1. Al₂Sn₂Se₃S [#42]: r2SCAN meta-GGA (remark: without LO-TO splitting) highest zone-center phonon frequency 447 cm-1
2. ZrWAlC [P-3m1]: DFT (PBEsol) (remark: without LO-TO splitting) highest zone-center phonon frequency 618 cm-1
3. IrAl₅ [#47], +1.6% (010) biaxial strain: PET-OMAD-S (machine-learned potential) (remark: without LO-TO splitting) highest zone-center phonon frequency 387 cm-1
4. V5Fe [P4/mmm]: r2SCAN meta-GGA (remark: without LO-TO splitting) highest zone-center phonon frequency 325 cm-1
5. CrB-type ScSi, ε_[010] = -2%, uniaxial: DFT (PBEsol) (remark: without LO-TO splitting) highest zone-center phonon frequency 405 cm-1
6. Zn3Al [C2/m], +2% biaxial strain in the (010) plane, other dimensions held: HISS (remark: without LO-TO splitting) highest zone-center phonon frequency 255 cm-1
7. CoPt₃O₆ [#65], at 8 GPa: HSE06 hybrid DFT (remark: not the ground state; without LO-TO splitting) highest zone-center phonon frequency 808 cm-1
8. Ti₂Ru₄IrAl₃ [#99]: PET-OMat-S (machine-learned potential) (remark: without LO-TO splitting) highest zone-center phonon frequency 371 cm-1